1. AlBP2 in C2/m, (100) surface, 11.8 Å film: r2SCAN meta-GGA density of states within about 0.2 eV of the Fermi energy 0.252 states/eV per atom
2. Ti2HfCN2(110) surface in I4/mmm, 4.4 Å film: r2SCAN meta-GGA density of states within about 0.2 eV of the Fermi energy 0.446 states/eV per atom
3. W2Ag(11-20) surface in P-3m1, 9.3 Å film: DFT (PBE) density of states within about 0.2 eV of the Fermi energy 0.899 states/eV per atom
4. SrAg4Sb2 in R-3m: r2SCAN meta-GGA density of states within about 0.2 eV of the Fermi energy 0.131 states/eV per atom